optB88-vdW//r2SCAN+rVV10 gives the reaction RuO4 → RuO3* + O* at a full inhibitor layer of benzenethiol (bound by PhSH → C6H5S* + ½ H2; 1.9 per nm²) on clean ruthenium (0001) surface (1.57 nm² of surface per supercell) (remark: not checked against measurements; its electronic state is in doubt; the inhibitors move aside, over an unknown barrier) a reaction energy (from the separated reactants to the adsorbed products) of -4.15 eV.
r2SCAN+rVV10 gives the reaction Ru(PhEt)(Et-chd) → Ru(PhEt)* + Et-chd (Ru(PhEt)(Et-chd) = (1-ethyl-1,4-cyclohexadiene)(ethylbenzene)ruthenium) on bare amorphous HfO2 (1.19 nm² cell) (remark: not checked against measurements; one patch of a glass that a learned potential made) a reaction energy (from the separated reactants to the adsorbed products) of -1.38 eV and a reaction energy (from the separated reactants to the separated products) of -0.46 eV.
r2SCAN+rVV10 gives the reaction RuCpEt(CO)2 → Ru(C5H5)Et(CO)* + CO* (RuCpEt(CO)2 = dicarbonyl(cyclopentadienyl)(ethyl)ruthenium) at a full inhibitor layer of acetic acid (bound by AcOH → C2H3O2* + ½ H2; 5.6 per nm²) on pristine TiN(100) (1.78 nm² of surface per supercell) (remark: not checked against measurements; a product has no bond to the surface, and might desorb; its electronic state is in doubt) a reaction energy (from the separated reactants to the adsorbed products) of 1.73 eV.
r2SCAN+rVV10 predicts that the reaction InCp → In* + C5H5* (InCp = (cyclopentadienyl)indium) at a full inhibitor layer of (dimethylamino)trimethylsilane (bound by SiMe3(NMe2) → SiC5H14N* + ½ H2; 2.0 per nm²) on clean molybdenum (110) surface (1.54 nm² of surface per supercell) (remark: not checked against measurements; the inhibitors move aside, over an unknown barrier) has a reaction energy (from the separated reactants to the adsorbed products) of -2.05 eV.
optB88-vdW//r2SCAN+rVV10 predicts that the reaction O-H* + MoCl5 → O-MoCl4* + HCl at a full inhibitor layer of butanethiol (bound by BuSH + OH* → C4H9S* + H2O; 5.8 per nm²), less one molecule per cell, on hydroxylated hexagonal La₂O₃(0001) slab with a surface OH concentration of 10.0 nm⁻² (1.20 nm² of surface per supercell) (remark: not checked against measurements; the slab has a lower form; the surface has many forms, and lower ones may exist) has a reaction energy (from the separated reactants to the separated products) of -0.57 eV.
optB88-vdW//r2SCAN+rVV10 predicts that the reaction MoCl5 → MoCl4* + Cl* at a full inhibitor layer of FC6H4NH2 (bound by FC6H4NH2 + OH* → C6H5NF* + H2O; 3.6 per nm²), less one molecule per cell, on OH-terminated amorphous Al₂O₃ (7.2 OH nm⁻²) (1.11 nm² of surface per supercell) (remark: not checked against measurements; in the adsorbed product the ligand only bridges to the surface; one patch of a glass that a learned potential made; the slab has a lower form) has a reaction energy (from the separated reactants to the adsorbed products) of -1.36 eV.
optB88-vdW//r2SCAN+rVV10 gives the reaction O-[C3H9Si]* + Ru(EtCp)(NC4H4) → O-Ru(NC4H4)* + [C3H9Si]EtCp (Ru(EtCp)(NC4H4) = (ethylcyclopentadienyl)(pyrrolyl)ruthenium) at a full inhibitor layer of (dimethylamino)trimethylsilane (bound by SiMe3(NMe2) + H* → SiC3H9* + C2H7N; 2.8 per nm²), less one molecule per cell, on amorphous SiO2 with 4.1 OH per nm² (1.45 nm² cell) (remark: not checked against measurements; one patch of a glass that a learned potential made; the slab has a lower form) a reaction energy (from the separated reactants to the adsorbed products) of 2.27 eV and a reaction energy (from the separated reactants to the separated products) of 3.40 eV.
RPBE//r2SCAN+rVV10 predicts that the reaction C4H9S* + H2 → Et2S + H* at a full inhibitor layer of diethyl sulfide (bound by Et2S → C4H9S* + ½ H2; 2.7 per nm²) on clean copper (111) surface (1.48 nm² of surface per supercell) (remark: r2SCAN+rVV10 missed its lab check on layers' densities and losses; other bonds change too) has a reaction energy (from the separated reactants to the separated products) of -1.73 eV and a desorption energy of the gaseous product of -0.94 eV.
rev-vdW-DF2//r2SCAN+rVV10 predicts that the reaction Si-H* + MoCl5 → Si-Cl* + MoHCl4 on Si(100)-(2×1), with one OH and one H on each dimer, and every OH on the same side of the row (1.18 nm² cell) (remark: not checked against measurements) has a reaction energy (from the separated reactants to the adsorbed products) of -0.67 eV, a reaction energy (from the separated reactants to the separated products) of -0.15 eV and a desorption energy of the gaseous product of 0.52 eV.
r2SCAN+rVV10 gives the reaction Mo(cht)(CO)3 → Mo(cht)(CO)2* + CO* (Mo(cht)(CO)3 = tricarbonyl(cycloheptatriene)molybdenum) at a full inhibitor layer of ethanol (bound by EtOH → C2H5O* + ½ H2; 6.7 per nm²), less one molecule per cell, on clean tungsten (110) surface (1.48 nm² of surface per supercell) (remark: not checked against measurements; the reference layer relaxed to a lower form) a reaction energy (from the separated reactants to the adsorbed products) of -0.80 eV.
rev-vdW-DF2//r2SCAN+rVV10 predicts that the reaction Ru(EtCp)2 → C14H17Ru* + H* (by C-H scission; Ru(EtCp)2 = bis(ethylcyclopentadienyl)ruthenium) at a full inhibitor layer of bis(dimethylamino)dimethylsilane (bound by SiMe2(NMe2)2 + H* → SiC4H12N* + C2H7N; 1.9 per nm²) on disordered RuO₂ layer on Ru(0001), with 3.8 OH per nm² (a model of ruthenium's native oxide) (1.57 nm² of surface per supercell) (remark: not checked against measurements; its electronic state is in doubt; one patch of a glass that a learned potential made) has a reaction energy (from the separated reactants to the adsorbed products) of 2.22 eV.
optB88-vdW//r2SCAN+rVV10 gives the reaction Mo(cht)(CO)3 → Mo(cht)(CO)2* + CO (Mo(cht)(CO)3 = tricarbonyl(cycloheptatriene)molybdenum) on amorphous WO3 with 4.1 OH per nm² (a model of tungsten's native oxide) (1.46 nm² cell) (remark: not checked against measurements; one patch of a glass that a learned potential made; the path was followed in a higher electronic state) a reaction energy (from the separated reactants to the adsorbed products) of 0.39 eV.
rev-vdW-DF2//r2SCAN+rVV10 gives the reaction [C2H5O]* + Ru(EtCp)2 → EtCp* + [C2H5O]Ru(EtCp) (Ru(EtCp)2 = bis(ethylcyclopentadienyl)ruthenium) at a full inhibitor layer of ethanol (bound by EtOH + OH* → C2H5O* + H2O; 3.4 per nm²), less one molecule per cell, on a-MoO₃ surface (4.1 OH nm⁻²) representing the native oxide of molybdenum (1.46 nm² of surface per supercell) (remark: not checked against measurements; one patch of a glass that a learned potential made) a reaction energy (from the separated reactants to the separated products) of 2.18 eV.